| crystal | symmetry | method | result |
|---|---|---|---|
| B2Ba2CoO6 | C2/m, #12 | r2SCAN+U | Ba 5p orbital occupancy per atom 5.9; occupied Ba 5p band center relative to the valence band maximum -11.11 eV; Co 3d orbital occupancy per atom 7.2; occupied Co 3d band center relative to the valence band maximum -2.51 eV; B 2p orbital occupancy per atom 1.1; occupied B 2p band center relative to the valence band maximum -4.67 eV |
| Ca5PbSe6 | C2/m, #12 | r2SCAN+rVV10 | Pb 6s orbital occupancy per atom 2.0; occupied Pb 6s band center relative to the valence band maximum -6.44 eV; Pb 6p orbital occupancy per atom 1.6; Se 4p orbital occupancy per atom 5.3; occupied Se 4p band center relative to the valence band maximum -1.60 eV |
| CoRh2Sc6 | Fmmm, #69 | r2SCAN meta-GGA | Sc 3d orbital occupancy per atom 1.8; mean energy of the filled scandium 3d states measured from the Fermi level -1.72 eV; Co 3d orbital occupancy per atom 7.8; mean energy of the filled cobalt 3d states measured from the Fermi level -2.12 eV; Rh 4d orbital occupancy per atom 8.4; mean energy of the filled rhodium 4d states measured from the Fermi level -3.04 eV |
| H9KRbRe | Pnma, #62 | r2SCAN meta-GGA | Rb 4p orbital occupancy per atom 6.0; occupied Rb 4p band center relative to the valence band maximum -8.50 eV; K 3p orbital occupancy per atom 6.0; occupied K 3p band center relative to the valence band maximum -11.67 eV; Re 5d orbital occupancy per atom 6.1; occupied Re 5d band center relative to the valence band maximum -1.12 eV |
| Hf3NbSe8 | R-3m, #166 | r2SCAN+rVV10 | Hf 5d orbital occupancy per atom 2.7; Nb 4d orbital occupancy per atom 3.9; Se 4p orbital occupancy per atom 4.4; mean energy of the filled selenium 4p states measured from the Fermi level -3.19 eV |
| Al4BaGa2 | Cmmm, #65 | r2SCAN meta-GGA | Al 3p orbital occupancy per atom 2.1; mean energy of the filled aluminum 3p states measured from the Fermi level -4.10 eV |
| La2Pt3Si5 | Ibam, #72 | r2SCAN meta-GGA | Si 3p orbital occupancy per atom 2.7; mean energy of the filled silicon 3p states measured from the Fermi level -4.17 eV |
| K2Na2O13Sm4Ta2 | C2/c, #15 | r2SCAN meta-GGA | K 3p orbital occupancy per atom 6.0; occupied K 3p band center relative to the valence band maximum -12.39 eV; Sm 5d orbital occupancy per atom 1.2; occupied Sm 5d band center relative to the valence band maximum -2.12 eV; Ta 5d orbital occupancy per atom 2.5; occupied Ta 5d band center relative to the valence band maximum -3.31 eV |